Simulation summary

With MACE-MPA-0+D3(BJ) (machine-learned potential), we obtain for ordered InTe0.5Se0.5 in Cm, #8 a configurational energy relative to the ordered Cm structure containing 48% unlike pairs of 8.130 meV atom⁻¹.